Simulation summary

We ran PBEsol on CoMg2 in P-3m1 and found that its net moment is 0.38 μB per atom.
We ran r2SCAN on MnFe2NiB2 in Fmm2 and found that its net moment is 1.20 μB per atom.
When VPtS4 in P2/m (at 6 GPa) is calculated with TPSS, the net moment is 0.19 μB per atom.
When Ca4VMn2O10 in I4/mmm is calculated with PBE+U, the net moment is 0.41 μB per atom.
When Mo6NiSe8 in R-3 is calculated with PBEsol, the net moment is 0.02 μB per atom.
We ran r2SCAN on an isolated sheet of Ca2FeO3Cl (-2% biaxial strain in its plane) and found that its net moment is 0.66 μB per atom.
When CdCoO2 in P-4m2 (-0.5% uniaxial strain along [110]) is calculated with PBEsol, the net moment is 0.00 μB per atom.
When NiAs-type CrSe in P6_3/mmc is calculated with PBEsol (remark: not the ground state), the net moment is 1.69 μB per atom.
We ran PBE on KMnSe2 in R3m (remark: not the ground state) and found that its net moment is 1.00 μB per atom.
When NiIr in Fd-3m is calculated with MS2, the net moment is 0.52 μB per atom.
We ran PBEsol on LiNiO2 in C2/m (+4.5% biaxial strain in the (100) plane, other dimensions held) and found that its net moment is 0.25 μB per atom.
When WMoCo2Al4 in Pmm2 (+1% biaxial strain in the (001) plane, other dimensions held) is calculated with PBE (remark: not the ground state), the net moment is 0.16 μB per atom.
We ran PBEsol on Pd2Ni5 in R-3m (spins ferromagnetic) and found that its net moment is 0.57 μB per atom.
When Sr2NiMoO6 in Fm-3m is calculated with PBE+U, the net moment is 0.20 μB per atom.
When Li2SrCrO4 in P3_121 is calculated with PBE+U, the net moment is 0.25 μB per atom.
When CaTlVO4 in P2_12_12_1 is calculated with r2SCAN, the net moment is 0.00 μB per atom.